DFT results

rupture of the Si–N linkage of Si(NHSiH3)2(OH)–NHSiH3 (a molecular model of silicon nitride) on reaction with the F⁻ ion in water, extra explicit waters: 3, etchant: 1 M, mechanism: associative / PBE0-D3(BJ)/SMD//B3LYP-D4 (remark: this method missed its lab check; in ωB97M-V/SMD it lies below a neighboring minimum, so is no barrier from that side) / Gibbs energy of the second transition state relative to the separated reactants (H transfer, 25 °C): 61.5 kJ/mol / Gibbs energy of the third transition state relative to the separated reactants (Si-N breaks and H transfer, 25 °C): 66.9 kJ/mol
AlCl3 on clean Ru(0001), coverage 0.99 per nm², reacted: split into AlCl2 (on Ru) and Cl (on Ru), 1 Al-Cl bond opened / vdW-DF2 (remark: the same calculation in r2SCAN+rVV10 missed its lab check; counts from the monomer, though the vapour can be largely dimers; other products may be lower) / reactive adsorption energy from the gas (negative if exothermic): -1.66 eV